Simulation summary

bare W(110), HfCl4 adsorbed, 1.13 nm² cell | r2SCAN+rVV10 | shortest distance from the molecule's Hf to the surface's W: 2.76 Å | shortest distance from the molecule's Cl to the surface's W: 2.51 Å | maximum Hf-Cl bond elongation upon adsorption: 10 % | net Bader charge of the adsorbed molecule: -0.65 e
Ba-alloyed SrTiO3 perovskite with 3 Ba on the Sr sublattice per 4 formula units, lowest arrangement found, (001) film clamped to the lattice of SrRuO3, space group P4mm, pseudocubic axes a ≤ b | r2SCAN+rVV10 (remark: not checked against measurements; for one orientation of the dopants) | a: 3.910 Å | length of lattice vector b: 3.910 Å | lattice constant c: 4.077 Å | volume per f.u.: 62.32 Å³ | mean metal–anion–metal bridging angle between octahedra: 173.8 deg
cubic Cu (Fm-3m), solute element Mn at the (111)-oriented free surface, unreconstructed (557) slab with close-packed, square-faceted steps and 12.4 Å terraces, Mn embedded in the outermost layer on central terrace Cu sites at 7.6 Å intervals parallel to the step | PBEsol | μ(Mn): 3.8 Bohr magnetons
tetragonal HfO2 (P42/nmc) with Si on 12.5% of cation sites in a layer-by-layer filling of adjacent cation planes normal to the polar phase's b axis, Hf28Si4O64 cell at its equilibrium lattice parameters | r2SCAN+rVV10 (remark: not checked against measurements) | arithmetic mean of the Voigt and Reuss bulk moduli: 221 GPa | Hill shear modulus, GH: 67 GPa
CH3F on Ir(211) | rev-vdW-DF2 | change in zero-point energy upon adsorption: 0.03 eV | net atoms-in-molecules (AIM) charge of the adsorbate: 0.00 e | Δφ on adsorption at 1.09 nm² per adsorbate: -0.48 eV | ω_max of the adsorbate (harmonic): 3067 cm^-1
H-adatom-decorated Mn_W in isolated 1L 2H-WSe2 | r2SCAN+rVV10 + spin-orbit coupling (remark: the same atoms are lower as another defect; such values missed their lab check) | (-1/-2) thermodynamic transition level above the valence band edge: 2.10 eV | (-1/-2) thermodynamic transition level below the conduction band edge: -0.69 eV | ε(-1/-2) − E_vac: -2.99 eV
hydroxylated m-ZrO2(-111) slab carrying 4.5 bridging OH per nm², reaction O-H* + HfCp(NMe2)3 → O-Hf(C5H5)(NMe2)2* + HNMe2 (HfCp(NMe2)3 = (cyclopentadienyl)tris(dimethylamido)hafnium), A = 1.33 nm² per cell | optB88-vdW//r2SCAN+rVV10 (remark: not checked against measurements) | final-state energy with products adsorbed, relative to reactants at infinite separation: -3.97 eV | E(separated products) − E(separated reactants): -2.56 eV | energy required to desorb the gaseous product: 1.40 eV
MgO, H at an interstitial site complexed with B substituting for Mg, charge 0, atom: B with 1 H at 1.14 Å, 3 O at 1.56 Å and 3 Mg at 2.51 Å, part of the defect | r2SCAN ΔSCF (remark: such values missed their lab check, which had only other elements) | B 1s core-level binding energy shift relative to substitutional B on the Mg site in charge state +1: -3.03 eV | B 1s BE shift due to initial-state effects, relative to the B-on-Mg defect at q = +1: -2.67 eV | final-state relaxation contribution to the B 1s BE shift (reference: B on the Mg sublattice at charge +1): -0.36 eV
aqueous cleavage of the Ge-O bond of Ge(GeH3)3-OH (a cluster model of germanium) by HF2⁻, 3 extra explicit H2O, [etchant] = 1 M, associative pathway | PBE0-D3(BJ)/SMD//B3LYP-D4 (remark: this method missed its lab check) | Gibbs free energy of the product complex relative to the separated reactants at 25 °C: 17.3 kJ/mol
amorphous In-Ga oxide (In:Ga = 1:1), Ga atom (bonded to 4 O; 3.53 Å from the defect) at an O vacancy holding one H (charge +1; as H on metal; the missing O was bonded to 1 In and 2 Ga; nearest metals Ga at 1.8 Å, Ga at 2.2 Å, In at 2.5 Å, Ga at 2.8 Å and In at 3.6 Å) | r2SCAN (remark: such values missed their lab check; a learned potential made the glass) | C_Q(⁷¹Ga): 16.3 MHz | asymmetry parameter of the nuclear quadrupole interaction: 0.51
Al3O3N in non-crystalline form, one H2O molecule | rev-vdW-DF2 on r2SCAN+rVV10 geometries (remark: not checked against measurements; a learned potential made the glass; for the intact gas, which may also react with the glass) | E_sol (most stable site, vs. free gas, < 0 if bound, median of 5 cells): -0.04 eV
cubic AlNi (Pm-3m), [001]-oriented step edge on the (110) face, 1 ML step without reconstruction, from vicinal (210) (w_terrace = 6.1 Å), 2nd most stable step-edge termination at mid-range μ in PBEsol, CN_min = 8 (Ni), ΔN_Al = −0.5 per period referenced to bulk and terraces | r2SCAN+rVV10 on rescaled PBEsol geometries (remark: such dipoles came out smaller than the few measured ones) | dipole moment per step-edge period μ_step (positive for a work function decrease): 0.124 D
the gas-phase dissociative ionization e⁻ + C2F2 → C2F + F⁺ + 2 e⁻, parent molecule: difluoroacetylene | B2GP-PLYP-D3(BJ)//ωB97X-D3(BJ) (remark: this method's mean absolute error is over its lab check's limit) | thermodynamic threshold (T = 0 K): 22.76 eV
surface-bound Nb atom on Si-terminated NbSi2(10-12) | optB88-vdW//rev-vdW-DF2 (remark: the same calculation in rev-vdW-DF2 missed its lab check; the surface itself rearranges) | formation energy referenced to solid Nb: 0.34 eV
gas-phase CO⁺ formation via e⁻ + Mo(CO)4(PF3) → Mo(CO)3(PF3) + CO⁺ + 2e⁻ | PBE0-D3(BJ)//ωB97X-D3(BJ) (remark: not checked against measurements) | thermodynamic threshold (T = 0 K): 15.71 eV
amorphous Si3N4 film surface with NH2 and NH site densities of 4.3 and 4.3 nm⁻², respectively, reaction N-H* + Hf(NMe2)4 → N-Hf(NMe2)3* + HNMe2 (Hf(NMe2)4 = tetrakis(dimethylamido)hafnium) at a full inhibitor layer of methanesulfonic acid (bound by MeSO3H + NH2* → CH3SO3* + NH3; 3.4 per nm²), less one molecule per cell,, cell footprint 1.16 nm², gas pressure set to 10 Pa | transition-state theory on HSE06-D3(BJ)//r2SCAN+rVV10 (remark: not checked against measurements; its edge-sharing tetrahedra may be unusually reactive; one patch of a glass that a learned potential made; the slab has a lower form; with estimated vibrations) | Arrhenius activation energy Ea with the adsorbed state as initial state, T = 250 °C: 1.34 eV | log10 of the surface reaction rate constant relative to the adsorbed state, k in s⁻¹, T = 250 °C: 0.2 | log10 of the reverse rate constant in s⁻¹ at 250 °C: 8.9 | log10 of the reactive sticking probability at 250 °C: -15.3
aqueous cleavage of the Si-O bond of Si(OH)-O at a bridgehead of the cage Si(OSiH2O)3SiH (a cluster model of SiO2) by HF2⁻, 3 extra explicit H2O, [etchant] = 1 M, associative pathway | ωB97M-V/C-PCM//B3LYP-D4 (remark: this method missed its lab check) | Gibbs free energy of association of the separated reactants into the reactant complex at 25 °C: 21.3 kJ/mol | free energy of the Si–F bond-forming transition state TS1 relative to the isolated reactants at 25 °C: 43.1 kJ/mol | free energy ΔG of the reaction intermediate referenced to infinitely separated reactants (adduct, 25 °C): 32.2 kJ/mol | free-energy change from the separated reactants to the second transition state (Si–O bond scission accompanied by hydrogen transfer) at 25 °C: 40.7 kJ/mol | Gibbs free energy of the product complex relative to the separated reactants at 25 °C: 12.4 kJ/mol
gas-phase reaction Ti(NMe2)3(dmp) → Ti(NMe2)3 + dmp, dmp: 3-dimethylaminopropyl | a collision-limit estimate on ωB97M-V//PBE0-D3(BJ) (remark: not checked against measurements; unsure, as CCSD(T) disagrees) | maximum possible log10 k∞ at 200 °C, k∞ in s⁻¹: -7.3 | maximum possible log10 k∞ at 300 °C, k∞ in s⁻¹: -2.2 | maximum possible log10 k∞ at 400 °C, k∞ in s⁻¹: 1.3
the gas-phase reaction CH2CHCHCCCH2 → CH2CHCCCCH + H2 | r2SCAN+rVV10//PBE0-D3(BJ) (remark: not checked against measurements) | ΔrH(298 K): 162.4 kJ/mol
hydroxylated α-quartz SiO2(0001) with 9.7 geminal silanols per nm², etch step (*O)2Si(OH)2 + HF(g) + MeOH(g) → (*O)2SiF(OH) + CH3OH(g) + H2O(g) (HF replacing OH, with MeOH as the proton's relay), surface area of 1.44 nm² per cell | r2SCAN+rVV10 | bond length of the newly formed Si–F bond in the product state: 1.58 Å
protolytic elimination of HCl from ScCl3 + HI to form ScCl2I in the gas phase | r2SCAN-D4//ωB97X-D3(BJ) (remark: the same calculation in ωB97M-V missed its lab check on transition metals' reaction enthalpies) | ΔrH(298 K): 11.3 kJ/mol
bare Pnma-NiSi(010) (b < a, c), HfCl4 adsorbed on a full inhibitor layer of aniline (bound by aniline → C6H6N* + H*; 2.7 per nm²), A = 1.13 nm² per cell | transition-state theory on r2SCAN+rVV10 (remark: not checked against measurements; the slab has a lower form; with estimated vibrations) | Arrhenius desorption activation energy of the intact molecule at 250 °C: 1.17 eV | log10(A_des / s⁻¹) for molecular desorption at 250 °C: 18.0 | log10 of the molecular desorption rate constant in s⁻¹ at 150 °C: 4.1 | log10 of the molecular desorption rate constant in s⁻¹ at 250 °C: 6.7 | log10 of the molecular desorption rate constant in s⁻¹ at 350 °C: 8.5
gas-phase dissociation i-C3F7OCH3 → CH3OCFCF3 + CF3, parent molecule: heptafluoroisopropyl methyl ether | PBE0-D3(BJ)//ωB97X-D3(BJ) (remark: not checked against measurements) | bond dissociation energy (BDE) at 0 K: 3.48 eV
the aqueous cleavage of the Sn-O bond of Sn(CH3)(OH)2-OSn(OH)2CH3 (a cluster model of a tin-oxo resist) by HF2⁻ with NH4⁺, 3 further explicit waters, etchant at 1 mol/L, its parts already together, a path on which the metal first binds the new group | ωB97M-V/C-PCM//B3LYP-D4 (remark: this method missed its lab check; the metal has fewer neighbors than in many solids, so may react far more easily than its film; the metal may hold too few waters; ωB97M-V's barriers on metals are below measured ones; forms with a further bridge, which can be much lower, were left out) | effective activation Gibbs energy at 25 °C (maximum rise above the lowest preceding minimum, reactants included): 44.5 kJ/mol | base-10 logarithm of the per-bond Eyring rate in s⁻¹ at 25 °C and a pre-associated etchant concentration of 1 mol L⁻¹: 5.0
amorphous InGaZnO4 (cooled at 3 K/ps), O atom (bonded to 1 In, 1 Ga and 1 Zn; 2.69 Å from the defect) at an O vacancy (charge 0; the missing O was bonded to 1 Ga and 2 Zn; nearest metals Ga at 1.4 Å, Zn at 1.8 Å, Zn at 1.9 Å, Ga at 2.9 Å and Ga at 3.0 Å) | r2SCAN (remark: not checked against measurements; a learned potential made the glass; with the core hole its sign may differ) | O 1s BE shift (initial state only) vs. mean O BE of the defect-free film: -0.27 eV | initial-state chemical shift of the O 1s XPS binding energy from the same atom's defect-free value: -0.05 eV
gaseous PH2Me, name: methylphosphine | ωB97M-V without VV10//ωB97X-D3(BJ) (remark: not checked against measurements) | mean static electronic polarizability ⟨α⟩: 6.34 Å³
monoclinic (P21/c) Hf0.5Zr0.5O2 with Y on 6.25% of the cation sites and compensating vacancies on 1.56% of the O sites, clamped to the polar phase's (111) plane at 0% biaxial strain, in its own lowest orientation, one quasi-random Hf15Zr15Y2O63 cell | r2SCAN+rVV10 (remark: not checked against measurements; the monoclinic phase is strongly distorted) | short lattice constant of the pseudocubic cell: 5.100 Å | length of the middle pseudocubic axis: 5.183 Å | longest pseudocubic axis: 5.368 Å
gas-phase dissociative electron attachment e⁻ + c-C2H4O → C2H3O⁻ (SMILES [CH]1CO1) + H, parent molecule: ethylene oxide | ωB97M-V//ωB97X-D3(BJ) (remark: not checked against measurements) | thermodynamic threshold (T = 0 K): 3.92 eV
gas-phase reaction TiCl4(thf) → TiCl4 + THF, thf: tetrahydrofuran | a collision-limit estimate on ωB97M(2)//PBE0-D3(BJ) (remark: not checked against measurements) | maximum possible log10 k∞ at 200 °C, k∞ in s⁻¹: 11.8 | maximum possible log10 k∞ at 300 °C, k∞ in s⁻¹: 12.9
amorphous oxide with a metal composition of In:Ga:Zn = 2:1:1, O atom (bonded to 2 Ga and 1 Zn; to 1 In, 1 Ga and 1 Zn without the defect; 1.57 Å from the defect) at an O vacancy (charge +2; the missing O was bonded to 1 In, 2 Ga and 1 Zn; nearest metals Ga at 2.1 Å, Ga at 2.2 Å, In at 2.7 Å, Ga at 3.0 Å and Zn at 3.1 Å) | r2SCAN (remark: such values missed their lab check; a learned potential made the glass; includes a lasting rearrangement of the glass) | ¹⁷O QCC (C_Q): -5.59 MHz | asymmetry parameter of the nuclear quadrupole interaction: 0.47
AlCl2* dissociation to AlCl* + Cl* at the (110) surface of molybdenum | harmonic transition-state theory on optB88-vdW//rev-vdW-DF2 (remark: the same calculation in rev-vdW-DF2 missed its lab check on barriers) | decadic logarithm of the forward rate coefficient in s⁻¹ at 200 °C: 12.3 | decadic logarithm of the forward rate coefficient in s⁻¹ at 300 °C: 12.3 | decadic logarithm of the forward rate coefficient in s⁻¹ at 400 °C: 12.3 | log10 of the site-normalized backward rate constant in s⁻¹ at unit coverages, 300 °C: 6.6
monoanion [Si(C6H4NO2)(OH)4]⁻ in water solution, octahedral, singlet, ligand bound by 1 carboxyl O and 1 ring N; ligand, in any protonation state: picolinate | ωB97M-V/SMD//B3LYP-D4 with no outer waters | highest occupied MO energy: -9.970 eV | E_LUMO (possibly a diffuse state): 0.292 eV | ΔE_solv (continuum model): -305.2 kJ/mol | electric dipole moment μ (centre-of-mass origin): 14.36 D